Simulation summary

monoclinic La5Ir2Zn5 (C2/m) by HSE12s -> electronic density of states near the Fermi level (within about 0.4 eV) 0.714 states/eV per atom
(100) tetragonal HfCo2Al5 surface (I4/mmm), film thickness 5.9 Å by HSE06 hybrid DFT -> calculated VBM–CBM gap 0.00 eV
CaCl2-type platinum dioxide, neutral vacant oxygen site, supercell of 24 atoms, under oxygen-rich conditions by MACE-MPA-0+D3(BJ) (machine-learned potential) -> energy of formation 2.63 eV
monoclinic ordered Cd0.125Zn0.875S0.75Te0.25 (Cm), neutral vacant sulfur site (site 4 of 4), 32-atom supercell, elemental reference states by SevenNet-0 (machine-learned potential) -> energy of formation 3.40 eV
(11-20) rhombohedral FeCo2Ni4 surface (R3m), film thickness 4.9 Å by r2SCAN meta-GGA -> magnetic moment 1.44 Bohr magnetons per atom
Heusler Co2FeSi, nickel dopant on a silicon site, sublattice concentration 1/8 by r2SCAN+rVV10 -> electronic density of states near the Fermi level (within about 0.4 eV) 0.339 states/eV per atom, degree of spin polarisation around EF -1.71 %, net magnetic moment of the simulation cell (spin only) 45.72 Bohr magnetons, maximum spin magnetic moment on a single atom 3.043 Bohr magnetons
monoclinic ordered Sr0.25Ca0.75ZnO2 (Pm) by rigid-ion Morse (force field) -> cell volume per atom 12.5 A^3/atom
hexagonal RuZn2Si (P63/mmc) by HSE06 hybrid DFT (remark: doubtful) -> electronic density of states near the Fermi level (within about 0.2 eV) 0.300 states/eV per atom
orthorhombic CoNi3Cu2 (Pmn21) by PET-OMat-S (machine-learned potential) -> bulk elastic modulus 182 GPa
MgMnAu2 (P4/mmm), (110) surface, 4.5 Å film by GGA-PBEsol (remark: doubtful) -> electronic density of states near the Fermi level (within about 0.2 eV) 0.505 states/eV per atom, degree of spin polarisation around EF -21.80 %
(110) tetragonal zirconium germanate surface (I41/amd), film thickness 4.7 Å by HSE06 hybrid DFT -> E_vac − E_CBM 3.82 eV
Zr4Cu3 (I4/mmm) by EAM (force field) -> G_VRH 44.67 GPa, Young's modulus (Voigt–Reuss–Hill average) 114.6 GPa, second-order elastic constant C11 155.5 GPa, second-order elastic constant C12 62.58 GPa, second-order elastic constant C13 64.02 GPa, second-order elastic constant C33 110.4 GPa